A Rh-on-Al substitution in AlNTi2 (P63/mmc, no. 194) was studied in RPBE on r²SCAN geometries (remark: not checked against measurements), where its defect formation energy of dissolved Rh, chemical potentials fixed by bulk Rh and bulk Al equals -0.09 eV.

Within DFT (r2SCAN), He bound to the Si vacancy in trimolybdenum silicide (Mo3Si) (Pm-3n, no. 223) (He next to 2 Mo and 4 Si, one Mo atom moved from its own site to a site of Si, including the vacancy's formation, He taken from He gas, removed Si referred to the pure element) (remark: not checked against measurements) is found to have a solution energy without ZPE correction of 6.10 eV and a zero-point-corrected energy of solution ΔE_sol of 6.19 eV.

An In-on-N substitution in N5Ta4 (I4/m, no. 87) (the lowest of the inequivalent sites, rich limits set by the pure elements or spontaneous vacancies, ignoring other compounds) was studied in DFT (r2SCAN) (remark: not checked against measurements), where its solution energy of In under Ta-rich conditions, relative to bulk In equals 3.94 eV and its solution energy of In under N-rich conditions, relative to bulk In equals 5.51 eV.

an W atom dissolved interstitially in amorphous GeSe (charge +3, Fermi level at mid-gap, mean over cells' lowest sites) was studied in PBEsol on r²SCAN geometries (remark: not checked against measurements; a learned potential made the glass), where its insertion energy relative to bulk W equals 1.59 eV and its incorporation energy relative to an isolated W atom equals -7.56 eV.

Within r²SCAN+rVV10 on r²SCAN geometries, an Au atom dissolved interstitially in amorphous La2O3 (charge -1, Fermi level at mid-gap, mean over cells' lowest sites) (remark: not checked against measurements; a learned potential made the glass; the glass settled further in some cells) is found to have an insertion energy relative to bulk Au of 1.13 eV and an incorporation energy relative to an isolated Au atom of -2.69 eV.

A Ca-on-Ta substitution in tantalum(IV) carbide (TaC) (Fm-3m, no. 225) was studied in optB86b-vdW on r²SCAN geometries (remark: not checked against measurements), where its defect formation energy of dissolved Ca, chemical potentials fixed by bulk Ca and bulk Ta equals 1.58 eV.

Within PBEsol on r²SCAN geometries, a Zr-on-Ta substitution in tantalum diboride (TaB2) (P6/mmm, no. 191) (remark: not checked against measurements) is found to have a defect formation energy of dissolved Zr, chemical potentials fixed by bulk Zr and bulk Ta of -1.20 eV.

A Sc-on-Zr substitution in zirconium boride (ZrB2) (P6/mmm, no. 191) (rich limits set by the pure elements or spontaneous vacancies, ignoring other compounds) was studied in optB86b-vdW on r²SCAN geometries (remark: not checked against measurements; may not be converged with the cell's size), where its solution energy of Sc under Zr-rich conditions, relative to bulk Sc equals 0.05 eV and its solution energy of Sc under B-rich conditions, relative to bulk Sc equals -3.10 eV.

Within optB86b-vdW on r²SCAN geometries, Ir on Ru's site in RuSi (Pm-3m) (rich limits set by the pure elements or spontaneous vacancies, ignoring other compounds) (remark: not checked against measurements) is found to have a solution energy of Ir under Ru-rich conditions, relative to bulk Ir of -0.09 eV and a solution energy of Ir under Si-rich conditions, relative to bulk Ir of -0.69 eV.

A substitutional Sc atom in wolfram (W) (Pm-3n, no. 223) (the lowest of the inequivalent sites) was studied in optB86b-vdW on r²SCAN geometries (remark: not checked against measurements), where its heat of solution of Sc from bulk scandium equals 0.50 eV.

Within RPBE on rescaled r²SCAN geometries, B at an interstitial site in AlN2Ti (I41/amd, no. 141) (most stable site, B next to 3 N and 1 Al, B taken from B2H6 with release of H2) (remark: not checked against measurements) is found to have a solution energy without ZPE correction of 5.21 eV and a dissolution energy with r2SCAN zero-point correction of 4.94 eV.

Within PBE0-D3(BJ) on r²SCAN+rVV10 geometries, one Ne atom in amorphous Ta2O5 (at one cell's lowest site, centred 2.6 Å from the nearest atom of the undisturbed glass, closest contact Ne to O 2.66 Å) (remark: not checked against measurements; a learned potential made the glass) is found to have an E_sol (vs. free gas, < 0 if bound) of 0.02 eV.

Ti on Ta's site in Ta5N6 (P63/mcm) (the lowest of the inequivalent sites) was studied in DFT (r2SCAN) (remark: not checked against measurements; the ideal crystal is unstable in this method), where its defect formation energy of dissolved Ti, chemical potentials fixed by bulk Ti and bulk Ta equals -1.90 eV.

an Ni atom dissolved interstitially in amorphous Si4O5N2 (charge 0, mean over cells' lowest sites) was studied in PBEsol on r²SCAN geometries (remark: not checked against measurements; a learned potential made the glass), where its insertion energy relative to bulk Ni equals 1.35 eV and its incorporation energy relative to an isolated Ni atom equals -4.10 eV.

A Ge-on-Ti substitution in titanium diboride (TiB2) (P6/mmm, no. 191) was studied in PBEsol on r²SCAN geometries (remark: not checked against measurements; may not be converged with the cell's size), where its defect formation energy of dissolved Ge, chemical potentials fixed by bulk Ge and bulk Ti equals 7.10 eV.

Within optB86b-vdW on r²SCAN geometries, a Pd-on-Ir substitution in iridium(IV) oxide (IrO2) (P42/mnm, no. 136) (rich limits set by the pure elements or spontaneous vacancies, ignoring other compounds) (remark: not checked against measurements) is found to have a solution energy of Pd under Ir-rich conditions, relative to bulk Pd of 1.35 eV and a solution energy of Pd under O-rich conditions, relative to bulk Pd of -1.49 eV.